Calculated properties

With DD-PBE0, we obtain for an intact O2 molecule in the interstitial space of amorphous In–Ga–Zn oxide (In/Ga/Zn = 3/1/2) (next to a void, where at charge 0 it settles as triplet-state O2, both O atoms lacking metal bonds, Fermi level at the bottom of the conduction band, O2 gas as the reference state) (remark: a learned potential made the glass; not checked against measurements, and a related check on crystals missed; without dispersion; one site in one model) an energy of formation for charge state 0 of 1.70 eV.
Calculations on Ir(cyclo[C(CHCH3)CHCHCHCH])(cod) adsorbed on Al/Ir-terminated IrAl(110) (cod: 1,5-cyclooctadiene) with r²SCAN+rVV10//rev-vdW-DF2 (remark: the same calculation in rev-vdW-DF2 missed its lab check) yield an E_f [reference phases: Ir(s), CH4(g), H2(g)] of 15.12 eV.
Calculations on a molecule of O2 occupying an interstice of the amorphous InGaZnO4 network (mean for sites next to voids, Fermi energy at the conduction band edge, with respect to gaseous O2) with HSE (remark: a learned potential made the glass; not checked against measurements, and a related check on crystals missed; without dispersion) yield an energy of formation for charge state 0 of 1.03 eV, an energy of formation for charge state -1 of 0.22 eV and an energy of formation for charge state -2 of -0.19 eV.
Calculations on CH3NCHC(CH2)O adsorbed on the (010) surface of NiSi with mixed Ni/Si termination (lattice parameters b < a < c) with RPBE//rev-vdW-DF2 (remark: the same calculation in rev-vdW-DF2 missed its lab check) yield a formation energy referenced to gas-phase CH4, H2O, NH3 and H2 of 4.79 eV.
With HISS, we obtain for an O vacancy in amorphous In-Ga oxide (In:Ga = 3:1) (mean over sites, Fermi level at the conduction band minimum, against ½O2) (remark: a learned potential made the glass; not checked against measurements) an energy of formation for charge state +2 of 3.64 eV.
Calculations on W(110) with adsorbed SiFCH3 with RPBE//rev-vdW-DF2 (remark: the same calculation in rev-vdW-DF2 missed its lab check) yield a formation energy referenced to gas-phase CH4, SiH4, HF and H2 of -1.49 eV.
With optB88-vdW//rev-vdW-DF2, we obtain for CHCHC adsorbed on CN-precovered Rh(111) with 2.0 CN per nm² (supercell area of 1.01 nm²) (remark: the same calculation in rev-vdW-DF2 missed its lab check on clean surfaces) a formation energy relative to CH4(g) and H2(g) of 3.21 eV and a change in E_ads with respect to the pristine surface (positive = less strongly bound) of -0.02 eV.
Calculations on CH2CHCH2 adsorbed on RhSi(011) (MnP type, b < a < c setting) with Si termination with rev-vdW-DF2 (remark: this method missed its lab check) yield a formation energy relative to CH4(g) and H2(g) of 2.16 eV.
With r²SCAN+rVV10//rev-vdW-DF2, we obtain for Cu(111) with adsorbed CF3C(O)2CHCO (remark: the same calculation in rev-vdW-DF2 missed its lab check) a formation energy referenced to gas-phase H2O, CH4, HF and H2 of 8.54 eV.
Calculations on F interstitial in an amorphous Ga-Zn mixed oxide (Ga:Zn = 5:1 by moles of metal) (site occupied as fluoride at defect charge -1, F shared by two Ga cations 1.96 and 2.06 Å away, electron chemical potential at the CBM, ½F2 reference state) with HSE (remark: a learned potential made the glass; not checked against measurements; one site in one model) yield an energy of formation for charge state -1 of -3.86 eV.
Calculations on atomic C adsorbate on the NiSi2(111) surface with Si termination with r²SCAN+rVV10//rev-vdW-DF2 (remark: the same calculation in rev-vdW-DF2 missed its lab check) yield a formation energy relative to CH4(g) and H2(g) of 3.69 eV.
Calculations on O* on Ru(0001) with 11.8 pre-adsorbed O* per nm² (supercell area of 1.02 nm²) with optB88-vdW//rev-vdW-DF2 (remark: the same calculation in rev-vdW-DF2 missed its lab check on clean surfaces) yield a formation energy relative to H2O(g) and H2(g) of 0.54 eV and a change in E_ads with respect to the pristine surface (positive = less strongly bound) of 1.22 eV.